TiVS4 (P-3m1, trigonal), (0001) biaxial strain, ε = -2.4% / PBE+D3(BJ) / strain perpendicular to the (0001) plane: 1.551 %
HgO (P3221), -1.5% biaxial strain in the (0001) plane / PBE+D3(BJ) / strain perpendicular to the (0001) plane: 1.156 %
MnSbS3 (R-3, rhombohedral), (0001) biaxial strain, ε = -0.8% / rVV10 / strain perpendicular to the (0001) plane: 0.705 %
SnGe7 (R3), +3.6% biaxial strain in the (0001) plane / DFT-PBE / strain perpendicular to the (0001) plane: -3.289 %
Ga5AlAs6 (P3m1, trigonal), (0001) biaxial strain, ε = -2.4% / DFT-PBEsol / strain perpendicular to the (0001) plane: 1.169 %
LuMnNi4In2 (R-3m, rhombohedral), (0001) biaxial strain, ε = +1.6% / DFT-PBE / strain perpendicular to the (0001) plane: -1.219 %
SiGe (R-3m, rhombohedral), (0001) biaxial strain, ε = -0.75% / DFT-PBEsol / strain perpendicular to the (0001) plane: 0.322 %
Zn2GeHfO6 (R3, rhombohedral), (0001) biaxial strain, ε = -0.8% / DFT-PBEsol / strain perpendicular to the (0001) plane: 0.713 %
TiSnTaS6 (P3m1, trigonal), (0001) biaxial strain, ε = +2% / r2SCAN+D3(BJ) / strain perpendicular to the (0001) plane: -1.090 %
MnSe (R-3m, rhombohedral), (0001) biaxial strain, ε = -1% / DFT-PBE / strain perpendicular to the (0001) plane: 0.913 %
PdTe2 (P-3m1, trigonal), (0001) biaxial strain, ε = +1.6% / DFT-PBEsol / strain perpendicular to the (0001) plane: -1.805 %
InScO3 (P6_3/mmc, hexagonal), (0001) biaxial strain, ε = +1% / DFT-PBEsol / strain perpendicular to the (0001) plane: -0.754 %